First-principles data

* DyPd4P2 [P4_2/mnm, No. 136]: r2SCAN meta-GGA energy of formation -0.88 eV per atom
* Ca7FeRu16O48 [P-31m, No. 162]: r2SCAN meta-GGA energy of formation -1.58 eV per atom
* Sr8Ca15ScSb16 [Cm, No. 8]: HSE06 hybrid DFT energy of formation -1.15 eV per atom
* hafnium oxysulfide [P4/nmm, No. 129]: r2SCAN meta-GGA energy of formation -2.75 eV per atom
* HfTiCu [P4/nmm]: r2SCAN meta-GGA energy of formation -0.12 eV per atom
* Ti3PdO [Cmcm, No. 63]: r2SCAN meta-GGA energy of formation -1.40 eV per atom
* Cd3SeS2 [Cmc21]: r2SCAN meta-GGA energy of formation -0.79 eV per atom
* HgAu2GeSeS3 [Cm, No. 8]: HSE06 hybrid DFT energy of formation -0.17 eV per atom